We ran SOGGA11 on MnNiSi [P63/mmc] and found that its V/N is 12.3 Å^3/atom.